Simulation summary

## RbSrAs (P4/nmm)
r2SCAN+rVV10 results
atomic volume: 38.8 Å3/atom